Simulation summary

compound, system, theory, remark, vacuum level at the polarization's positive face minus that at its negative face [eV]
polar o-phase (Pca21) HfO2 (011) film with 8 layers of metal ions and vacuum on both sides, "polar axis: c, surface substitution: O by NH, 3 per face, cell area: 37 Å²", r2SCAN on r2SCAN+rVV10 geometries, not checked against measurements; it may have no barrier to the lower form; sensitive to the arrangement of H; only metastable, -0.86
polar o-phase (Pca21) Hf0.5Zr0.5O2 (001) film with 6 layers of metal ions and vacuum on both sides, "c-axis bulk polarization, alternating hafnium and zirconium planes, uncovered surfaces, face polarity assigned as cut", r2SCAN+rVV10, "not checked against measurements; the film left that phase as it relaxed, and what it became depends on the search", 0.00